Ge2 In6 O9 Pt1 (Fm-3m), biaxially strained by +0.5% in the (001) plane
functional: DFT-PBE
strain-induced change in total energy: 0.209 meV per atom
half-trace of the in-plane stress tensor (compression negative): 0.717 GPa

Ag1 Cl6 Cr1 Cs2 (P-3m1), ε_[11-20] = -1%, uniaxial
functional: PET-OMat-S (machine-learned potential)
strain-induced change in total energy: 0.166 meV per atom
uniaxial stress σ (positive in tension): -0.177 GPa

ordered Ba₀.₅Sr₀.₅TiO₃ (I4mm), (100) plane strained biaxially by +2%, remaining dimensions unchanged
functional: PET-OMat-S (machine-learned potential)
strain-induced change in total energy: 8.152 meV per atom
half-trace of the in-plane stress tensor (compression negative): 4.774 GPa

4H-SiC (P63mc), +4.5% biaxial strain in the (0001) plane, other dimensions held
functional: GFN1-xTB (tight binding)
strain-induced change in total energy: 67.37 meV per atom
half-trace of the in-plane stress tensor (compression negative): 19.26 GPa

Ba2 Mn1 O6 V1 (Pmm2), biaxially strained by -3% in the (001) plane
functional: DFT-PBEsol
remark: doubtful
strain-induced change in total energy: 20.45 meV per atom

copper(I) vanadate (Cu₃VO₄) (I-42m), ε_[100] = +1%, uniaxial
functional: MACE-MPA-0 (machine-learned potential)
strain-induced change in total energy: 0.218 meV per atom
uniaxial stress σ (positive in tension): 0.559 GPa

ordered CdTe₀.₅Se₀.₅ (Cm), ε_[010] = -1.5%, uniaxial
functional: PET-MAD-S 1.6 (machine-learned potential)
strain-induced change in total energy: 0.838 meV per atom
uniaxial stress σ (positive in tension): -0.564 GPa

Mg1 O3 Zn2 (P-3m1), biaxially strained by +1.5% in the (0001) plane
functional: rigid-ion Morse (force field)
strain-induced change in total energy: 4.707 meV per atom
half-trace of the in-plane stress tensor (compression negative): 5.323 GPa

Ge1 Hf2 O8 Ti1 (P2), ε_[001] = +0.75%, uniaxial
functional: PET-MAD-S 1.6 (machine-learned potential)
strain-induced change in total energy: 0.191 meV per atom
uniaxial stress σ (positive in tension): 0.654 GPa

C2 Nb1 Si1 (P3m1), biaxially strained by +1.6% in the (0001) plane
functional: PET-OMat-S (machine-learned potential)
strain-induced change in total energy: 6.608 meV per atom
half-trace of the in-plane stress tensor (compression negative): 5.086 GPa

ordered Na₀.₅Li₀.₅SbF₆ (R-3m), (10-10) plane strained biaxially by +1.6%, remaining dimensions unchanged
functional: DFT-PBE
strain-induced change in total energy: 0.484 meV per atom
half-trace of the in-plane stress tensor (compression negative): 0.826 GPa

gamma-CuBr (F-43m), +2% uniaxial strain along [111]
functional: optB86b-vdW
strain-induced change in total energy: 1.130 meV per atom
uniaxial stress σ (positive in tension): 0.813 GPa